crystal & space group & system & theory & remark & result \\
\hline
BaPbZr2O6 & P4mm & - & DFT (PBEsol) & doubtful & hole mass (harmonic mean over directions) 1.779 m_e \\
KF & Fm-3m & - & r2SCAN meta-GGA & doubtful & hole mass (harmonic mean over directions) 2.893 m_e \\
Sc2O3 & C2/m & uniaxial [001] strain of -1.2% & r2SCAN meta-GGA & - & hole mass (harmonic mean over directions) 2.491 m_e; energy relative to the unstrained cell 1.334 meV/atom; uniaxial stress, positive in tension -2.632 GPa \\
K3NaS2O8 & P-3m1 & - & optB88-vdW & doubtful & hole mass (harmonic mean over directions) 4.251 m_e \\